Calculated properties

When tetragonal SrGaAlSe4 (space group P4/nbm) is calculated with HSE12, the calculated band gap is 3.06 eV. We ran hybrid DFT (HSE06) on cubic SnCoGe (space group F-43m) and found that its calculated band gap is 0.00 eV. When trigonal ZrW2CrMo2N6 (space group P312) is calculated with sX-LDA, the calculated band gap is 0.00 eV. We ran BEEF-vdW on Nb3VIr4 (space group I4/mmm) and found that its calculated band gap is 0.00 eV. When the (10-10) facet of hexagonal TiNiSi (space group P-62m) (10.5 Å film) is calculated with HISS, the calculated band gap is 0.00 eV. When a film, in (001) orientation, of LaPdIn2 (about 11 Å thick, with Zn for the outermost In) is calculated with HISS, the calculated band gap is 0.00 eV. When the (100) facet of monoclinic Ge3Si (space group P21/m) (13.7 Å film, hydrogen-capped) is calculated with SG4, the calculated band gap is 0.57 eV. When the (010) facet of monoclinic SrSnS2 (space group Cm) (11.7 Å film) is calculated with hybrid DFT (HSE06), the calculated band gap is 2.08 eV. We ran hybrid DFT (HSE06) on the (11-20) surface of TaSn2 (space group P6222) (6.2 Å film) and found that its calculated band gap is 0.00 eV. When a film, in (001) orientation, of VP4 (about 8 Å thick, with As for the outermost P) is calculated with PBEsol+DMFT, the calculated band gap is 0.00 eV. When rhombohedral Ru4Ir (space group R-3m) is calculated with hybrid DFT (HSE06), the calculated band gap is 0.00 eV. When cubic TiTaWAl (space group F-43m) is calculated with PBEsol+DMFT, the calculated band gap is 0.00 eV.